DFT results

formula, space group, case, method, result
Ca2Pd3Au, R-3m, "neutral Ca vacancy, 24-atom cell", rMS-RPBEl, density of states N(E) averaged over approximately E_F ± 0.4 eV 0.449 states/eV per atom
Sc4BiTe3, #25, -, HISS, density of states N(E) averaged over approximately E_F ± 0.4 eV 0.393 states/eV per atom
Pt3Ni4, #160, "Fe_Ni defect (site 3 of 4), 6.25% Fe substitution", PBEsol, density of states N(E) averaged over approximately E_F ± 0.4 eV 1.347 states/eV per atom; near-E_F spin polarization -49.23 %; total spin moment per cell 15.92 μ_B; largest local magnetic moment (spin contribution) 2.949 μ_B
AuAg2, #70, "Pd_Au defect, 1/8 substitution", r2SCAN+SOC, density of states N(E) averaged over approximately E_F ± 0.4 eV 0.293 states/eV per atom
MnIr2Al3, P4/mmm, -, HSEsol, density of states N(E) averaged over approximately E_F ± 0.4 eV 0.234 states/eV per atom; near-E_F spin polarization -49.17 %; largest local magnetic moment (spin contribution) 3.580 μ_B
Ba2AgCu3As4, #115, -, SOGGA, density of states N(E) averaged over approximately E_F ± 0.4 eV 0.372 states/eV per atom
ScNbAs, P4/nmm, "Hf substituting for Sc, 1 in 8", r2SCAN-L, density of states N(E) averaged over approximately E_F ± 0.4 eV 0.564 states/eV per atom
ZrTi2Te6, #162, "Mo_Ti defect, 1/6 substitution", rev-vdW-DF2, density of states N(E) averaged over approximately E_F ± 0.4 eV 0.557 states/eV per atom